Relaxed structures from a DFT study of these cases:
- an O vacancy with added H near the interface of orthorhombic HfO2(100) on amorphous SiO2
- an O vacancy near the interface of orthorhombic HfO2(100) on amorphous SiO2

They can include metastable forms and reference structures, such as a clean host or a free molecule. Learned potentials proposed many of the starting structures, and made any amorphous part.

A periodic cell (HHf50O173Si37, charge -1), relaxed in r2SCAN:
261
Lattice="11.2608 0 0 0.0512 11.2991 0 0 0 25.829" pbc="T T T"
O 11.136 10.225 0.03
O 6.688 1.069 0.108
O 2.854 6.014 0.146
O 4.91 7.646 0.23
O 9.252 1.882 0.258
O 0.325 6.765 0.308
O 7.215 8.851 0.278
O 4.854 4.152 0.394
O 2.424 10.92 0.39
Hf 9.05 4.106 0.933
Hf 2.379 1.841 0.953
Hf 1.074 4.958 0.958
Hf 3.522 9.301 1.105
Hf 11.225 8.575 1.184
Hf 5.857 2.788 1.326
Hf 4.593 5.868 1.29
Hf 6.782 10.7 1.257
Hf 10.398 0.614 1.435
Hf 8.174 7.377 1.399
O 8.731 10.704 1.742
O 4.204 1.599 1.779
O 10.841 3.675 1.824
O 6.532 6.186 1.859
O 1.826 8.416 1.881
O 7.642 3.318 2.39
O 1.99 3.391 2.42
O 5.295 10.05 2.399
O 0.922 1.089 2.453
O 9.866 7.902 2.547
O 3.167 5.563 2.638
O 8.835 5.583 2.559
O 6.441 1.018 2.702
O 4.121 7.878 2.655
O 10.97 10.191 2.669
O 0.685 6.104 2.935
O 5.259 4.004 3.004
O 7.458 8.615 2.998
O 2.992 10.67 3.02
O 9.734 1.619 3.106
Hf 4.574 0.515 3.607
Hf 0.234 2.841 3.609
Hf 7.007 5.1 3.634
Hf 2.386 7.297 3.617
Hf 9.213 9.661 3.717
Hf 7.888 1.809 4.013
Hf 3.392 4.06 4.005
Hf 10.233 6.281 4.014
Hf 5.609 8.557 3.971
Hf 1.233 10.837 3.984
O 3.443 1.961 4.442
O 10.258 4.215 4.5
O 5.766 6.489 4.465
O 1.215 8.746 4.493
O 8.024 11.051 4.513
O 0.469 1.291 5.024
O 7.234 3.558 5.034
O 9.496 8.078 5.045
O 5.006 10.318 5.015
O 2.706 5.805 5.096
O 1.633 3.543 5.186
O 8.4 5.809 5.192
O 10.643 10.342 5.249
O 6.109 1.299 5.279
O 3.898 8.049 5.254
O 4.616 4.245 5.712
O 0.133 6.509 5.719
O 6.883 8.787 5.686
O 2.412 11.04 5.723
O 9.082 2.013 5.752
Hf 2.251 1.803 6.267
Hf 9.038 4.073 6.283
Hf 4.518 6.323 6.277
Hf 0.041 8.606 6.27
Hf 6.777 10.857 6.276
Hf 10.284 0.631 6.622
Hf 1.321 5.115 6.644
Hf 8.056 7.404 6.596
Hf 3.585 9.636 6.628
Hf 5.794 2.868 6.65
O 4.075 1.721 7.149
O 10.867 3.939 7.137
O 6.36 6.208 7.103
O 1.875 8.487 7.122
O 8.605 10.764 7.145
O 0.802 1.138 7.613
O 9.839 7.928 7.633
O 5.352 10.183 7.634
O 7.574 3.424 7.693
O 3.105 5.637 7.66
O 8.72 5.666 7.808
O 10.977 10.177 7.811
O 6.443 1.142 7.904
O 1.966 3.373 7.859
O 4.215 7.929 7.87
O 0.733 6.215 8.35
O 7.463 8.501 8.342
O 9.694 1.704 8.414
O 5.209 3.938 8.43
O 3.01 10.764 8.38
Hf 4.663 0.65 8.939
Hf 0.173 2.867 8.939
Hf 6.901 5.202 8.902
Hf 2.458 7.381 8.898
Hf 9.166 9.704 8.876
Hf 10.138 6.388 9.188
Hf 1.165 10.815 9.195
Hf 7.841 1.907 9.301
Hf 3.359 4.019 9.312
Hf 5.639 8.645 9.289
O 5.622 6.535 9.695
O 1.18 8.73 9.657
O 10.201 4.308 9.754
O 3.462 1.98 9.902
O 8.112 11.165 9.897
O 0.568 1.244 10.173
O 2.736 5.803 10.231
O 9.526 8.136 10.225
O 5.07 10.414 10.214
O 10.615 10.359 10.349
O 7.196 3.723 10.387
O 8.356 5.945 10.386
O 1.534 3.57 10.476
O 6.087 1.439 10.558
O 3.832 8.171 10.582
O 11.243 6.525 11.028
O 6.886 8.853 10.969
O 8.937 2.163 11.068
O 4.494 4.194 11.193
O 2.186 10.806 11.153
Hf 0.088 8.667 11.424
Hf 9.016 4.226 11.482
Hf 4.409 6.396 11.469
Hf 2.143 1.569 11.556
Hf 6.625 10.884 11.597
Hf 9.772 0.41 11.731
Hf 8.188 7.521 11.847
Hf 1.119 5.151 11.89
Hf 5.987 3.02 12.099
H 3.362 3.797 12.196
O 6.344 6.261 12.165
Hf 3.276 9.515 12.347
O 10.818 3.811 12.366
O 1.738 8.301 12.365
O 8.324 10.869 12.568
O 2.609 3.451 12.814
O 2.874 5.96 12.765
O 9.854 8.215 12.87
O 10.947 10.377 12.94
O 3.485 0.923 12.96
Si 11.187 2.228 13.008
O 8.81 5.783 12.963
O 6.096 1.213 13.065
O 5.177 10.294 13.081
O 7.589 3.739 13.199
O 4.615 7.646 13.236
Si 6.098 7.111 13.596
O 7.281 8.164 13.565
O 4.907 3.482 13.747
Si 4.815 0.462 13.767
O 0.742 5.706 13.824
Si 10.286 9.328 14.001
Si 7.892 5.091 14.137
Si 3.417 3.572 14.318
Si 2.216 6.115 14.301
O 2.725 9.841 14.259
O 0.208 2.585 14.599
O 6.541 5.903 14.632
O 0.269 8.767 14.851
O 3.014 4.929 15.075
O 9.135 9.633 15.101
O 2.425 7.406 15.229
Si 1.84 8.921 15.231
O 2.984 2.399 15.348
O 4.817 0.655 15.396
O 8.784 4.942 15.476
O 0.408 0.295 15.949
Si 11.215 1.849 15.98
Si 4.148 1.841 16.318
O 9.622 1.812 16.345
O 9.476 7.364 16.419
O 5.123 3.134 16.558
Si 9.154 8.953 16.58
Si 9.455 5.775 16.705
O 1.743 9.512 16.767
O 10.887 5.094 17.044
O 0.717 2.708 17.138
Si 0.512 10.5 17.148
O 7.562 3.037 17.352
O 7.716 9.136 17.362
O 10.357 9.704 17.389
Si 8.861 2.18 17.713
O 3.657 1.429 17.823
Si 6.103 3.529 17.778
Si 11.209 3.824 18.014
O 8.676 5.548 18.096
O 6.142 5.102 18.196
O 0.69 0.095 18.493
O 8.395 0.847 18.495
O 9.877 3.081 18.606
Si 7.06 8.902 18.844
Si 7.391 5.798 19.004
O 5.61 2.658 19.053
O 5.447 9.007 19.148
Si 4.24 1.833 19.303
O 0.826 4.289 19.271
O 7.349 7.378 19.263
O 1.333 6.87 19.651
O 7.749 9.981 19.834
Si 8.49 0.085 19.909
O 0.647 9.356 19.96
Si 0.337 10.924 19.982
O 4.605 0.481 20.086
Si 1.226 5.405 20.335
O 10.054 11.112 20.319
O 3.329 2.678 20.369
O 7.536 5.101 20.452
Si 1.575 8.205 20.536
O 3.115 8.689 20.454
Si 4.722 8.758 20.595
O 2.682 5.113 20.948
O 1.083 0.446 21.103
O 7.912 1.037 21.064
O 5.134 4.365 21.177
O 5.241 7.411 21.333
Si 3.624 3.91 21.419
O 0.206 5.488 21.602
Si 4.691 0.161 21.676
Si 6.622 4.647 21.702
O 5.134 9.904 21.672
O 1.013 7.933 22.039
Si 7.243 1.698 22.346
O 7.258 3.299 22.295
O 3.3 0.382 22.412
O 5.746 1.106 22.451
Si 1.73 0.656 22.552
Si 0.436 6.595 22.777
O 6.506 5.773 22.862
Si 5.467 7.019 22.891
O 3.439 3.664 23.019
O 1.445 2.144 23.125
O 4.072 6.696 23.623
O 10.338 6.727 23.637
O 1.217 10.893 23.649
O 8.075 1.363 23.708
O 6.16 8.227 23.742
O 1.605 6.214 23.81
Si 2.553 2.855 24.12
Si 2.801 6.959 24.633
O 3.336 1.742 24.966
O 2.629 8.485 25.135
Si 7.889 1.901 25.206
Si 10.129 6.422 25.236
Si 5.841 8.683 25.242
Si 1.123 11.068 25.237
O 1.878 3.58 25.468
O 10.623 4.775 25.494
O 7.405 3.404 25.566
O 5.165 10.107 25.617
O 0.57 1.239 25.751
O 8.58 5.879 25.787
O 9.624 7.97 25.82

A periodic cell (HHf50O173Si37, charge +1), relaxed in r2SCAN:
261
Lattice="11.2608 0 0 0.0512 11.2991 0 0 0 25.829" pbc="T T T"
O 11.151 10.226 0.031
O 6.698 1.069 0.128
O 2.855 6.01 0.159
O 4.917 7.642 0.209
O 9.262 1.891 0.29
O 0.323 6.751 0.321
O 7.222 8.835 0.265
O 4.844 4.128 0.426
O 2.441 10.913 0.389
Hf 2.405 1.836 0.934
Hf 9.066 4.101 0.94
Hf 1.076 4.942 0.934
Hf 3.534 9.282 1.071
Hf 11.244 8.57 1.171
Hf 6.799 10.684 1.242
Hf 5.877 2.778 1.345
Hf 4.607 5.871 1.269
Hf 10.422 0.605 1.428
Hf 8.189 7.373 1.393
O 8.751 10.69 1.745
O 4.222 1.58 1.781
O 10.858 3.674 1.838
O 6.544 6.172 1.867
O 1.842 8.409 1.889
O 7.672 3.309 2.412
O 2.019 3.389 2.428
O 5.319 10.046 2.396
O 0.947 1.083 2.455
O 9.89 7.892 2.543
O 8.854 5.577 2.57
O 4.148 7.877 2.641
O 6.469 1.005 2.713
O 3.232 5.561 2.664
O 10.997 10.181 2.67
O 0.724 6.092 2.949
O 5.296 3.958 3.046
O 7.48 8.607 3.001
O 3.016 10.66 3.034
O 9.767 1.604 3.12
Hf 4.596 0.503 3.591
Hf 0.266 2.83 3.6
Hf 7.028 5.085 3.627
Hf 2.411 7.288 3.598
Hf 9.237 9.649 3.695
Hf 5.629 8.551 3.949
Hf 7.92 1.799 4.003
Hf 3.421 4.046 4.003
Hf 10.264 6.269 3.999
Hf 1.258 10.828 3.972
O 3.474 1.943 4.463
O 10.294 4.204 4.516
O 5.796 6.483 4.476
O 1.243 8.735 4.502
O 8.059 11.04 4.52
O 0.503 1.28 5.035
O 7.272 3.547 5.05
O 9.528 8.067 5.04
O 5.04 10.308 5.017
O 2.734 5.797 5.113
O 1.665 3.53 5.207
O 8.427 5.798 5.2
O 3.923 8.043 5.244
O 6.143 1.286 5.294
O 10.668 10.331 5.251
O 4.649 4.236 5.725
O 0.156 6.493 5.731
O 6.91 8.778 5.691
O 2.438 11.029 5.736
O 9.115 2.002 5.767
Hf 4.559 6.314 6.25
Hf 0.069 8.59 6.247
Hf 2.295 1.785 6.258
Hf 9.068 4.063 6.266
Hf 6.826 10.843 6.254
Hf 10.321 0.614 6.596
Hf 5.845 2.858 6.632
Hf 1.357 5.106 6.633
Hf 8.086 7.392 6.572
Hf 3.633 9.628 6.597
O 6.396 6.196 7.111
O 1.909 8.491 7.125
O 4.111 1.723 7.184
O 10.894 3.937 7.165
O 8.64 10.762 7.152
O 0.832 1.123 7.626
O 9.86 7.923 7.627
O 5.393 10.192 7.645
O 7.615 3.419 7.704
O 3.152 5.624 7.68
O 8.757 5.653 7.822
O 10.998 10.162 7.816
O 6.506 1.142 7.926
O 1.991 3.36 7.89
O 4.264 7.934 7.852
O 0.769 6.225 8.35
O 7.496 8.501 8.346
O 9.74 1.716 8.434
O 5.257 3.929 8.414
O 3.058 10.755 8.382
Hf 2.495 7.399 8.85
Hf 4.738 0.609 8.912
Hf 0.178 2.856 8.905
Hf 6.931 5.198 8.884
Hf 9.179 9.695 8.864
Hf 1.205 10.794 9.144
Hf 10.168 6.404 9.156
Hf 7.891 1.911 9.314
Hf 3.435 4.036 9.267
Hf 5.678 8.657 9.282
O 1.213 8.731 9.648
O 5.655 6.553 9.69
O 10.31 4.337 9.828
O 8.186 11.198 9.902
O 3.524 1.934 9.953
O 0.585 1.22 10.198
O 2.711 5.794 10.223
O 9.582 8.129 10.221
O 5.126 10.418 10.249
O 7.269 3.703 10.387
O 8.385 5.956 10.385
O 10.652 10.344 10.362
O 1.606 3.508 10.518
O 3.865 8.153 10.549
O 6.145 1.453 10.579
O 4.606 4.277 11.034
O 0.029 6.539 11.03
O 6.974 8.903 10.961
O 9.101 2.204 11.133
O 2.24 10.811 11.107
Hf 4.441 6.362 11.424
Hf 0.151 8.647 11.414
Hf 2.246 1.547 11.45
Hf 9.007 4.262 11.468
Hf 6.73 10.926 11.623
Hf 10.001 0.454 11.673
Hf 1.21 5.135 11.7
Hf 8.22 7.549 11.835
Hf 5.897 3.036 12.065
O 6.371 6.316 12.141
O 1.816 8.271 12.329
Hf 3.362 9.503 12.292
O 10.836 3.944 12.468
O 8.474 11.037 12.522
O 2.853 5.8 12.775
O 3.488 0.904 12.914
O 9.886 8.273 12.857
O 8.815 5.795 12.985
O 11.026 10.445 12.981
O 6.094 1.253 13.081
O 1.875 3.161 13.12
O 5.227 10.31 13.07
Si 0.202 2.575 13.161
O 7.475 3.789 13.181
O 4.584 7.629 13.191
O 4.495 3.385 13.521
O 7.281 8.211 13.549
Si 6.093 7.163 13.566
Si 4.823 0.47 13.757
O 0.735 5.906 13.782
Si 10.346 9.363 14.007
Si 7.828 5.118 14.123
O 2.785 9.826 14.198
Si 3.096 3.408 14.288
H 11.179 5.881 14.29
Si 2.301 6.105 14.307
O 6.485 5.944 14.607
O 11.066 2.557 14.707
O 0.341 8.713 14.787
O 2.788 4.791 15.087
O 9.205 9.647 15.115
O 2.522 7.392 15.202
Si 1.91 8.915 15.18
O 4.79 0.672 15.376
O 2.829 2.269 15.404
O 8.735 4.956 15.448
O 0.374 0.25 15.951
Si 11.035 1.738 16.095
Si 4.083 1.816 16.325
O 9.474 7.347 16.37
O 9.472 1.588 16.485
O 4.991 3.171 16.489
Si 9.185 8.943 16.595
Si 9.376 5.771 16.712
O 1.815 9.492 16.704
O 10.801 5.048 17.003
Si 0.578 10.443 17.148
O 0.555 2.643 17.189
O 7.451 3.087 17.218
O 7.758 9.133 17.383
O 10.434 9.63 17.388
Si 8.656 2.173 17.749
Si 5.999 3.588 17.691
O 3.659 1.381 17.833
Si 11.063 3.8 18.038
O 6.067 5.16 18.11
O 8.603 5.567 18.088
O 0.902 11.293 18.486
O 8.032 0.95 18.584
O 9.699 3.094 18.593
Si 7.041 8.906 18.855
O 5.546 2.743 18.989
Si 7.3 5.805 18.985
O 5.424 9.035 19.132
Si 4.241 1.842 19.299
O 0.68 4.289 19.276
O 7.291 7.377 19.269
O 1.237 6.871 19.644
Si 8.399 0.106 19.909
O 7.744 9.957 19.86
Si 0.312 10.924 19.95
O 10.025 11.253 20.015
O 4.714 0.538 20.101
O 0.515 9.342 20.06
O 3.279 2.655 20.341
Si 1.144 5.402 20.325
O 7.449 5.056 20.4
O 3.05 8.699 20.366
Si 1.518 8.2 20.537
Si 4.657 8.764 20.56
O 2.616 5.09 20.884
O 0.971 0.453 21.119
O 7.946 0.947 21.186
O 5.067 4.354 21.155
O 5.165 7.414 21.304
Si 3.557 3.897 21.384
O 0.165 5.474 21.621
Si 4.681 0.169 21.683
Si 6.558 4.618 21.674
O 5.041 9.894 21.662
O 1.059 7.892 22.065
O 3.255 0.439 22.332
O 7.193 3.27 22.269
Si 7.221 1.672 22.396
Si 1.685 0.663 22.535
O 5.74 1.047 22.529
O 6.464 5.767 22.815
Si 0.433 6.573 22.791
Si 5.433 7.018 22.856
O 3.377 3.665 22.987
O 1.39 2.138 23.135
O 4.051 6.692 23.617
O 10.334 6.73 23.646
O 1.238 10.879 23.646
O 8.088 1.394 23.744
O 6.147 8.217 23.711
O 1.586 6.171 23.84
Si 2.521 2.846 24.098
Si 2.788 6.94 24.631
O 3.321 1.736 24.94
O 2.611 8.467 25.143
Si 7.899 1.91 25.237
Si 10.13 6.417 25.237
Si 5.853 8.674 25.213
Si 1.141 11.062 25.23
O 1.877 3.571 25.465
O 10.625 4.764 25.493
O 7.406 3.409 25.604
O 5.181 10.098 25.606
O 0.586 1.232 25.757
O 8.586 5.874 25.797
O 9.632 7.969 25.823

A periodic cell (HHf50O173Si37, charge -1), relaxed in r2SCAN:
261
Lattice="11.2608 0 0 0.0512 11.2991 0 0 0 25.829" pbc="T T T"
O 11.147 10.217 0.024
O 6.692 1.065 0.103
O 2.857 6.01 0.136
O 9.258 1.873 0.249
O 4.911 7.643 0.226
O 0.33 6.761 0.304
O 7.218 8.845 0.277
O 4.858 4.147 0.383
O 2.432 10.918 0.384
Hf 2.386 1.834 0.945
Hf 9.056 4.101 0.929
Hf 1.08 4.955 0.956
Hf 3.528 9.303 1.112
Hf 11.233 8.569 1.182
Hf 5.862 2.784 1.319
Hf 4.597 5.862 1.282
Hf 6.79 10.697 1.253
Hf 10.406 0.605 1.427
Hf 8.18 7.373 1.4
O 8.739 10.695 1.736
O 4.211 1.592 1.77
O 10.847 3.67 1.817
O 6.536 6.182 1.853
O 1.833 8.411 1.881
O 0.931 1.081 2.443
O 7.648 3.312 2.381
O 1.996 3.384 2.41
O 5.307 10.042 2.398
O 9.876 7.894 2.547
O 3.169 5.557 2.628
O 8.839 5.579 2.558
O 6.449 1.011 2.693
O 4.128 7.873 2.658
O 10.978 10.184 2.665
O 0.692 6.098 2.933
O 5.265 4.002 2.992
O 7.467 8.605 3
O 3.002 10.661 3.01
O 9.743 1.612 3.094
Hf 4.587 0.507 3.604
Hf 0.241 2.834 3.601
Hf 7.013 5.095 3.627
Hf 2.392 7.29 3.617
Hf 9.223 9.649 3.716
Hf 7.9 1.8 4.003
Hf 3.398 4.055 3.996
Hf 10.241 6.273 4.014
Hf 5.619 8.549 3.973
Hf 1.244 10.828 3.979
O 3.452 1.956 4.431
O 10.262 4.207 4.489
O 5.776 6.481 4.462
O 1.228 8.74 4.495
O 8.037 11.043 4.509
O 0.479 1.281 5.011
O 7.242 3.548 5.021
O 9.505 8.07 5.049
O 5.015 10.309 5.011
O 2.716 5.798 5.091
O 1.638 3.539 5.172
O 8.407 5.802 5.196
O 10.655 10.328 5.246
O 6.117 1.285 5.262
O 3.91 8.04 5.261
O 9.092 2.004 5.739
O 4.627 4.239 5.696
O 0.144 6.501 5.716
O 6.893 8.777 5.688
O 2.423 11.031 5.715
Hf 2.262 1.799 6.257
Hf 9.043 4.066 6.275
Hf 4.53 6.314 6.275
Hf 0.051 8.596 6.275
Hf 6.786 10.848 6.273
Hf 10.291 0.615 6.609
Hf 5.809 2.857 6.628
Hf 1.337 5.107 6.641
Hf 8.069 7.398 6.604
Hf 3.592 9.628 6.631
O 4.087 1.713 7.134
O 10.872 3.942 7.123
O 6.37 6.211 7.106
O 1.882 8.472 7.127
O 8.615 10.747 7.143
O 0.807 1.13 7.595
O 9.853 7.918 7.642
O 5.36 10.175 7.63
O 7.587 3.414 7.675
O 3.12 5.631 7.658
O 1.976 3.364 7.833
O 8.728 5.659 7.822
O 10.991 10.172 7.819
O 6.452 1.132 7.886
O 4.219 7.927 7.884
O 0.743 6.21 8.349
O 9.699 1.697 8.386
O 5.232 3.938 8.382
O 7.474 8.497 8.351
O 3.013 10.76 8.374
Hf 4.665 0.644 8.93
Hf 0.173 2.845 8.896
Hf 6.908 5.196 8.902
Hf 2.462 7.375 8.901
Hf 9.182 9.695 8.881
Hf 10.155 6.372 9.205
Hf 1.177 10.829 9.216
Hf 7.849 1.894 9.284
Hf 3.414 4.004 9.298
Hf 5.649 8.638 9.295
O 5.638 6.547 9.702
O 1.204 8.73 9.678
O 10.23 4.297 9.763
O 3.469 1.977 9.883
O 8.118 11.156 9.894
O 0.577 1.262 10.158
O 2.73 5.78 10.226
O 9.535 8.117 10.235
O 5.066 10.405 10.214
O 1.54 3.553 10.423
O 7.23 3.701 10.354
O 8.366 5.93 10.401
O 10.628 10.348 10.36
O 6.087 1.436 10.532
O 3.837 8.152 10.616
O 8.975 2.152 11.032
O 6.888 8.846 10.985
O 4.596 4.259 11.055
O 11.282 6.489 11.054
O 2.205 10.854 11.151
Hf 0.085 8.642 11.426
Hf 9.02 4.204 11.472
Hf 4.417 6.353 11.47
Hf 2.125 1.665 11.603
Hf 6.617 10.89 11.594
Hf 9.768 0.405 11.74
Hf 1.199 5.025 11.79
Hf 8.179 7.51 11.86
Hf 5.935 3.031 12.054
O 6.361 6.247 12.17
Hf 3.255 9.552 12.309
O 10.835 3.826 12.394
O 1.723 8.338 12.4
O 8.316 10.848 12.559
O 2.758 6.003 12.741
O 2.292 3.418 12.89
O 9.854 8.193 12.887
O 10.94 10.37 12.949
O 3.467 0.958 12.967
O 6.077 1.213 13.036
Si 11.105 2.217 13.043
O 8.824 5.753 12.975
O 5.147 10.298 13.071
O 7.555 3.721 13.176
O 4.593 7.531 13.305
O 4.78 3.47 13.626
Si 6.099 7.061 13.62
O 7.271 8.129 13.592
Si 4.799 0.478 13.755
O 0.73 5.743 13.949
Si 10.286 9.321 14.003
Si 7.886 5.051 14.125
Si 3.278 3.531 14.189
Si 2.314 6.156 14.318
O 2.733 9.866 14.253
H 0.222 5.168 14.537
O 0.157 2.635 14.623
O 6.545 5.849 14.647
O 0.273 8.763 14.86
O 3.027 4.915 15.031
O 9.132 9.627 15.1
Si 1.846 8.959 15.225
O 2.947 2.415 15.335
O 2.439 7.436 15.251
O 4.812 0.692 15.381
O 8.805 4.923 15.461
O 0.384 0.302 15.936
Si 11.189 1.852 15.99
Si 4.13 1.886 16.285
O 9.6 1.809 16.359
O 9.457 7.356 16.415
O 5.117 3.169 16.529
Si 9.144 8.951 16.578
Si 9.424 5.771 16.71
O 1.742 9.541 16.764
O 10.873 5.087 17.009
O 0.699 2.709 17.144
Si 0.497 10.512 17.144
O 7.549 3.057 17.346
O 7.708 9.138 17.358
O 10.352 9.696 17.384
Si 8.836 2.189 17.72
O 3.646 1.467 17.798
Si 6.085 3.551 17.758
Si 11.191 3.827 18.014
O 8.67 5.54 18.105
O 6.133 5.124 18.186
O 0.658 0.116 18.484
O 8.37 0.859 18.501
O 9.857 3.095 18.608
Si 7.046 8.904 18.838
O 5.595 2.684 19.036
Si 7.378 5.804 19.009
O 5.433 8.994 19.134
Si 4.228 1.851 19.279
O 0.806 4.312 19.26
O 7.356 7.385 19.26
O 1.32 6.881 19.645
O 7.718 9.991 19.83
Si 8.469 0.086 19.91
O 0.66 9.373 19.941
Si 0.319 10.934 19.975
O 4.6 0.496 20.058
Si 1.217 5.418 20.332
O 10.031 11.089 20.307
O 3.319 2.687 20.356
O 7.524 5.104 20.453
Si 1.567 8.214 20.532
O 3.111 8.682 20.459
Si 4.717 8.758 20.589
O 2.675 5.12 20.935
O 1.048 0.464 21.1
O 7.909 1.043 21.066
O 5.125 4.371 21.174
O 5.248 7.418 21.329
Si 3.614 3.915 21.41
Si 4.68 0.172 21.648
O 0.2 5.496 21.599
O 5.13 9.917 21.649
Si 6.612 4.65 21.704
O 0.989 7.947 22.029
Si 7.231 1.702 22.345
O 7.25 3.303 22.296
O 3.284 0.388 22.375
O 5.731 1.116 22.432
Si 1.717 0.662 22.542
Si 0.428 6.605 22.774
O 6.5 5.777 22.863
Si 5.466 7.026 22.889
O 3.427 3.668 23.009
O 1.436 2.147 23.121
O 4.069 6.706 23.615
O 10.332 6.728 23.636
O 1.222 10.891 23.64
O 8.064 1.359 23.702
O 6.159 8.234 23.739
O 1.604 6.229 23.798
Si 2.548 2.855 24.113
Si 2.8 6.965 24.63
O 3.335 1.738 24.951
O 2.628 8.488 25.137
Si 7.893 1.896 25.202
Si 10.132 6.418 25.235
Si 5.843 8.682 25.242
Si 1.132 11.061 25.23
O 1.88 3.577 25.463
O 10.628 4.773 25.489
O 7.411 3.401 25.56
O 5.169 10.105 25.619
O 0.576 1.233 25.743
O 8.583 5.875 25.786
O 9.628 7.966 25.821
